Computed values

Task: estimate the LAK on r2SCAN geometries result for an O atom (bonded to 2 In and 1 Zn; 3.18 Å from the defect) at interstitial H (charge +1; as a hydroxyl; nearest metals Zn at 2.3 Å, Ga at 2.5 Å, In at 2.6 Å, Zn at 2.8 Å and In at 2.9 Å) in amorphous InGaZnO4 of low density (5.53 g/cm³) (remark: such values missed their lab check; a learned potential made the glass).
Answer: electric quadrupole coupling constant C_Q of the O-17 nucleus 4.13 MHz